Simulation summary

r²SCAN run on Zr6MnIn2 in P-62m, neutral native Zr interstitial, 27-atom supercell finished: largest shift of a host atom = 0.567 Å
r²SCAN run on La8Ru3Pt2 in P-1, neutral Pt on the La site (next to 2 Pt and 2 Ru), 26-atom supercell finished: largest shift of a host atom = 1.649 Å
r²SCAN run on MnCoPd6 in P4/mmm, neutral O in an interstitial position, 32-atom supercell finished: largest shift of a host atom = 0.211 Å
HSE06 run on Cd5ZnS2Te4 in P1, neutral O in an interstitial position, 24-atom supercell finished: largest shift of a host atom = 0.464 Å
r²SCAN run on LaRhZn11 in P-1, neutral H interstitial, 26-atom cell finished: largest shift of a host atom = 0.126 Å
r²SCAN run on TiWB2 in Amm2, neutral B-site vacancy (site 1 of 2), 28-atom supercell finished: largest shift of a host atom = 0.064 Å
r²SCAN run on Pt2Zn3Sn2 in P63/mmc, neutral native Zn interstitial, 42-atom supercell finished: largest shift of a host atom = 1.180 Å
r²SCAN run on ordered In0.5Ga0.5As0.5Sb0.5 in P2221, neutral O in an interstitial position, 32-atom supercell finished: largest shift of a host atom = 0.518 Å
r²SCAN run on Cd2OS in P3m1, neutral native Cd interstitial, 36-atom supercell finished: largest shift of a host atom = 0.382 Å
r²SCAN run on Ta4Al5 in I4/mmm, neutral H in an interstitial position, 27-atom supercell finished: largest shift of a host atom = 0.053 Å
r²SCAN run on ordered Hf0.5Zr0.5O2 in I41md, neutral Hf-site vacancy, 48-atom supercell finished: largest shift of a host atom = 0.239 Å
r²SCAN run on Sn3Ge3Si in Imm2, neutral native Si interstitial, 28-atom supercell finished: largest shift of a host atom = 2.099 Å